{"compound": "1T-HfS2", "space_group": "P-3m1", "system": "+2% uniaxial strain along [0001], other dimensions held", "method": "rev-vdW-DF2", "me* [m0]": 0.56}
{"compound": "CuAl₂O₄ spinel", "system": "under uniaxial strain of +1% in the [001] direction, other dimensions fixed", "method": "MVS", "total magnetic moment per atom [μB per atom]": 0.1}
{"compound": "LuSb₂O₄Cl", "space_group": "P4/mmm", "method": "HSE06", "mean atomic volume [Å³/atom]": 15}
{"compound": "VCrO2", "space_group": "R-3m", "system": "spins 120° spiral", "method": "PBEsol", "largest local spin magnetic moment μ_spin [μ_B]": 2.933, "E − E(FM start) [meV per Cr atom]": -239.7, "DOS near EF (about ±0.4 eV) [states/eV per atom]": 0.702}